Computed values

We ran ωB97M-V//ωB97X-D3(BJ) on anion dissociation (NbOBr3⁻ → NbOBr2⁻ + Br, gas phase) (remark: not checked against measurements) and found that its ΔE of dissociation at 0 K is 3.83 eV. We ran rev-vdW-DF2//r²SCAN+rVV10 on the reaction Al(HCOO)2* + F* → Al vacancy + AlF(HCOO)2(g) at a top Al atom (originally bonded to 4 F and 2 O) on amorphous AlOF (1.39 nm² cell of a rebuilt version of the surface) (remark: not checked against measurements; a state may be metastable; one site of one small amorphous model) and found that its ΔE_des of the etch product is 5.18 eV. We ran scalar-relativistic Hartree-Fock on an isolated pair of neutral Rb and Hg atoms (lowest electronic state found, relative to the separate atoms) (remark: not checked against measurements) and found that its interaction energy ΔE_int at 1.4 Å is 53.20 eV, its interaction energy ΔE_int at 1.5 Å is 37.47 eV, its interaction energy ΔE_int at 1.6 Å is 26.85 eV, its interaction energy ΔE_int at 1.8 Å is 14.53 eV, its interaction energy ΔE_int at 2 Å is 8.368 eV and its interaction energy ΔE_int at 2.2 Å is 4.974 eV. We ran HSE06 ΔSCF on r²SCAN geometries on an O atom (of a hydroxyl; neighbours Zn at 2.07 Å (which has 4 O), In at 2.12 Å (5 O); H at 0.981 Å; 0.98 Å from the defect) at interstitial H (charge +1; as a hydroxyl; nearest metals Zn at 2.4 Å, In at 2.7 Å, In at 2.7 Å, In at 2.7 Å and Ga at 3.4 Å) in amorphous In-Ga-Zn-O (In:Ga:Zn = 3:1:2) (remark: a learned potential made the glass; without the cell's charged background, about 0.2 eV higher per unit of positive charge) and found that its O 1s binding energy relative to the average for oxygen in the defect-free film is 1.28 eV.